Calculated properties

| Compound | Symmetry | System | Theory | Result |
|---|---|---|---|---|
| nickeline (NiAs) | P63/mmc | +1.5% biaxial strain in the (10-10) plane | revTPSS | density of states within about 0.2 eV of the Fermi energy 0.534 states/eV per atom; mean magnitude of the group velocity on the Fermi surface 5.753 10⁵ m/s; strain energy per atom 3.346 meV atom⁻¹; mean in-plane stress σ_∥ (positive = tensile) 2.532 GPa |
| LaNi2Ge | Cmcm | -0.8% biaxial strain in the (001) plane | DFT-PBEsol | density of states within about 0.2 eV of the Fermi energy 0.770 states/eV per atom; strain energy per atom 0.933 meV atom⁻¹; mean in-plane stress σ_∥ (positive = tensile) -1.100 GPa |
| Co2Pt2NiAl | C2/m | +1.5% uniaxial strain along [001] | DFT-PBEsol | density of states within about 0.2 eV of the Fermi energy 1.092 states/eV per atom; near-E_F spin polarization -58.32 %; largest atomic spin magnetic moment 1.536 μB; strain energy per atom 2.061 meV atom⁻¹; uniaxial tensile stress (negative in compression) 3.538 GPa |
| LiGe2 | R-3m | +2% uniaxial strain along [0001] | SCAN+rVV10 | density of states within about 0.2 eV of the Fermi energy 0.345 states/eV per atom; mean magnitude of the group velocity on the Fermi surface 6.949 10⁵ m/s |
| Fe5Sn | Cmmm | on the lattice of Fe5Ge | DFT-r2SCAN | density of states within about 0.2 eV of the Fermi energy 0.547 states/eV per atom; near-E_F spin polarization -41.58 %; largest atomic spin magnetic moment 2.696 μB |
| Cr4Cu2CN | Pmm2 | -1.5% uniaxial strain along [001] | DFT-PBEsol | density of states within about 0.2 eV of the Fermi energy 0.715 states/eV per atom; largest atomic spin magnetic moment 0.612 μB; strain energy per atom 2.814 meV atom⁻¹; uniaxial tensile stress (negative in compression) -6.103 GPa |
| Mo | Fm-3m | - | DFT-r2SCAN | density of states within about 0.2 eV of the Fermi energy 1.200 states/eV per atom; mean magnitude of the group velocity on the Fermi surface 5.560 10⁵ m/s |
| Ag2AuSb4 | C2/m | +1% biaxial strain in the (001) plane | DFT-HSE06 | density of states within about 0.2 eV of the Fermi energy 0.414 states/eV per atom |
| Mo2GaC MAX phase | P63/mmc | -0.75% uniaxial strain along [11-20] | DFT-r2SCAN | density of states within about 0.2 eV of the Fermi energy 0.534 states/eV per atom; strain energy per atom 0.434 meV atom⁻¹; uniaxial tensile stress (negative in compression) -1.465 GPa |
| Sr2IrPtGa4 | Amm2 | +1.5% biaxial strain in the (001) plane, other dimensions held | MS-PBEl | density of states within about 0.2 eV of the Fermi energy 0.419 states/eV per atom |
| η2-AlCu | - | - | TPSS | density of states within about 0.2 eV of the Fermi energy 0.210 states/eV per atom |
| Hf3Ge2 | P4/mbm | +6.75% shear strain between [001] and [110] | r2SCAN+rVV10 | density of states within about 0.2 eV of the Fermi energy 0.611 states/eV per atom |
| MgNi2Sb | Fm-3m | - | DFT (LDA) | density of states within about 0.2 eV of the Fermi energy 0.421 states/eV per atom; mean magnitude of the group velocity on the Fermi surface 6.276 10⁵ m/s |
| MnP-type ZrTe | Pnma | +3% shear strain between [010] and [001] | DFT-HSE06 | density of states within about 0.2 eV of the Fermi energy 0.294 states/eV per atom |
| CuS | C2/m | - | DFT-PBEsol | density of states within about 0.2 eV of the Fermi energy 0.396 states/eV per atom; mean magnitude of the group velocity on the Fermi surface 4.911 10⁵ m/s |
| MoN | P63/mmc | - | MS1 | density of states within about 0.2 eV of the Fermi energy 0.347 states/eV per atom |